Calculated properties

Calculations on the (100) surface of SrS3 (Aea2) (16.9 Å film) with DFT-LDA yield an electron affinity χ of 3.6 eV.